DFT results

| Formula | Symmetry | System | Method | Remark | Result |
|---|---|---|---|---|---|
| Tl$_2$GeSe$_3$ | P$\bar{1}$, triclinic | - | perturbation theory (r2SCAN) | - | ε$_∞$ (AMSET input) 8.5 |
| Sc$_2$SbTe (10$\bar{1}$0) surface | P6$_3$/mmc, hexagonal | - | r2SCAN+rVV10 | - | workfunction 3.93 eV |
| MgZn$_4$O$_5$ | P3m1, trigonal | - | r²SCAN | - | crystallographic density D$_x$ 5.14 g/cm³; energy relative to competing phases 22 meV per atom; crystal binding energy relative to isolated atoms 4.06 eV/atom |
| Tl$_2$SeBr$_2$Cl$_4$ | I4/m, tetragonal | - | HSEsol | - | theoretical band-gap energy 2.81 eV |
| CaGa4O7 | C2/c | - | HSE06 | - | lattice contribution to the a-axis thermal conductivity at 300 K (HSE06 + BTE) 7.21 W/m-K; lattice thermal conductivity along the b axis at 300 K from the Boltzmann transport equation with HSE06 7.12 W/m-K; lattice thermal conductivity along the c axis at 300 K (BTE, HSE06) 10.66 W/m-K; κ-weighted median phonon MFP (HSE06, BTE, 300 K) 48.4 nm; mean phonon thermal conductivity κ$_{ph}$ at 300 K for isotopically pure material (Boltzmann transport, HSE06) 8.50 W/m-K; relative weight of the four-phonon channel in the scattering of phonons that carry heat, from HSE06-based Boltzmann transport at 300 K 7.2 % |
| Mn2Co3Al | Cmmm | (131) surface | r²SCAN | - | workfunction 4.62 eV |
| Li$_4$Mn$_3$O$_8$ | R$\bar{3}$m, rhombohedral | temperature: 300, mass of: Li, mass: 1.5 | Boltzmann equation in r2SCAN+U, with Li's mass set to 1.5 | without scattering by spins | κ$_{ph}$ along b (300 K, Peierls–Boltzmann equation, r²SCAN+U, mass substitution on one element) 34.61 W/m-K; κ$_{ph}$ ∥ c (300 K, phonon BTE, r2SCAN+U, mass of one atomic species changed) 12.85 W/m-K |
| CuSn$_2$As$_3$ | Cc, monoclinic | - | r2SCAN, harmonic | - | r²SCAN maximum phonon frequency ω$_{max}$ 236 cm-1; lowest r2SCAN vibrational frequency among modes that double the unit cell (negative for an imaginary mode) 39 cm-1; ω$_{upper}$/ω$_{lower}$ of the lowest phonon gap (r2SCAN, 1 if none) 1; single-axis r.m.s. atomic displacement √⟨u²⟩ of Sn at T = 0 K (r2SCAN meta-GGA) 0.0394 Å; centroid of the Sn-projected phonon DOS calculated with r2SCAN 129 cm-1; mean force constant of Sn (r2SCAN) 150 N/m |
| PrTa$_3$O$_9$ | P2$_1$/m, monoclinic | - | HSE06 | 4f levels left out | theoretical band-gap energy 4.77 eV |
| Na3SbO4 | P2/c | - | phonons at Γ and the response to a field (r2SCAN) | - | low-frequency dielectric constant used as input to AMSET 10.0; effective polar phonon frequency in energy units 48 meV |
| CaPb$_2$O$_3$ | Pnma, orthorhombic | - | strained cells' stresses (r2SCAN) | - | longitudinal modulus M passed to AMSET 52 GPa |
| Co2FeAl | Fm-3m | - | Meep, on r2SCAN | - | WGP extinction ratio at 365 nm 28.0 dB; WGP transmission T (λ = 365 nm) 69 % |
| LiMgAlMo3O12 | R-3 | - | HSE06 | - | volume per atom 14.8 A^3/atom |
| GdCrTeO$_6$ | P$\bar{3}$1c, trigonal | - | r2SCAN+U | - | modulus of elasticity in shear 75 GPa; tensile modulus 193 GPa |
| 1T-HfSe$_2$ | P$\bar{3}$m1, trigonal | - | optB86b-vdW | - | magnetic moment per atom 0.00 μ_B/atom |
| Y$_4$InTe$_3$ | Cmmm, orthorhombic | - | r²SCAN | - | intermediate-to-maximum principal plasma frequency ratio 1; solar absorptance of a flat surface 58 %; daylight transmittance at a film thickness of 10 nm 47 %; plasmonic FOM (−Re ε/Im ε) at 300 nm 0.00; spectral reflectance at 300 nm 32 %; absolute reflectance anisotropy between polarizations at 300 nm 2 points |
| AgPtO$_2$ | P2/m, monoclinic | - | r²SCAN | - | κ$_{lat}$ along the a axis at 300 K from the phonon Boltzmann equation in r2SCAN 3.57 W/m-K; component of the lattice thermal conductivity tensor along b at 300 K (DFT-r2SCAN, BTE) 18.54 W/m-K; κ$_L$ along c at 300 K (r2SCAN-BTE) 6.79 W/m-K; cutoff MFP giving half of the total lattice thermal conductivity at 300 K by the BTE with the r2SCAN meta-GGA 18.5 nm; average LTC at 300 K excluding isotope scattering, from r2SCAN Boltzmann transport calculations 9.53 W/m-K; relative weight of four-phonon processes in the scattering of heat-conducting phonons at 300 K (r2SCAN Boltzmann transport) 20.9 % |
| Dy(HCO$_2$)$_3$ | R3m, rhombohedral | - | r2SCAN+rVV10 | - | crystallographic density D$_x$ 4.10 g/cm³; energy relative to competing phases 117 meV per atom |
| CdZnGe$_2$P$_4$ (100) surface | I$\bar{4}$, tetragonal | - | r2SCAN+rVV10 | - | ionization potential 5.22 eV |
| CaAu$_2$O$_4$ | I4$_1$/a, tetragonal | bands: hse06, direction: fastest, kelvin: 300, field: 300, length: 50, mass: 1.0 | ensemble Monte Carlo (on r2SCAN's valleys corrected by HSE06, with an input set by hand) | with an input chosen by hand, still rising where the simulation ends | peak electron drift velocity 0.71 10⁷ cm/s |
| Hf$_2$PSe$_2$ | R$\bar{3}$m, rhombohedral | - | Meep, on r2SCAN+rVV10 | - | WGP extinction ratio at 365 nm 23.9 dB; WGP transmission T (λ = 365 nm) 68 % |
| CsSm$_2$CuSe$_4$ | Cmcm, orthorhombic | - | HSE06 | with a line 93% as strong at 180 cm⁻¹ | position of the strongest Raman peak (HSE06) 160 cm-1 |
| Ca(BrO$_3$)$_2$·H$_2$O | P2$_1$/c, monoclinic | - | r2SCAN0 | - | static dielectric constant κ 6.2 |
| MgZnSi$_2$Sb$_4$ | I$\bar{4}$, tetragonal | - | strained cells' levels (r2SCAN, without spin-orbit coupling) | - | hole deformation potential 1.8 eV |
| GaCrO$_3$ | C2/m, monoclinic | - | HSE06 | - | theoretical smallest direct gap 4.55 eV |
| K$_2$Se$_2$O$_7$ | C2/c, monoclinic | - | HSE06+D3 | - | magnetic moment per atom 0.00 μ_B/atom |
| CaAl$_4$O$_7$ | C2/c, monoclinic | - | r²SCAN | - | κ$_{lat}$ along the a axis at 300 K from the phonon Boltzmann equation in r2SCAN 8.85 W/m-K; component of the lattice thermal conductivity tensor along b at 300 K (DFT-r2SCAN, BTE) 7.99 W/m-K; κ$_L$ along c at 300 K (r2SCAN-BTE) 11.82 W/m-K; cutoff MFP giving half of the total lattice thermal conductivity at 300 K by the BTE with the r2SCAN meta-GGA 39.0 nm; average LTC at 300 K excluding isotope scattering, from r2SCAN Boltzmann transport calculations 9.72 W/m-K; relative weight of four-phonon processes in the scattering of heat-conducting phonons at 300 K (r2SCAN Boltzmann transport) 6.5 % |
| FeCo$_6$ | C2/m, monoclinic | - | r²SCAN | - | volume per atom 11.1 A^3/atom |
| Hf$_2$NbMn$_3$ | Amm2, orthorhombic | - | r²SCAN | the magnetic order is undecided | largest site-resolved magnetic moment 3.25 μB; magnetisation μ$_{0M}$ 0.00 T; modulus of the electron spin polarization P(E$_F$) 0.00 % |
| Ti$_2$CuIn | P4/mmm, tetragonal | - | r²SCAN | - | magnetic moment per atom 0.00 μ_B/atom |
| WRu3 | P63/mmc | (20-21) surface | r2SCAN+rVV10 | - | workfunction 4.93 eV |
| ScNi2In2 | P-3m1 | (10-10) surface, no spin | r2SCAN+rVV10 | - | surface energy per unit area 1.56 J m-2 |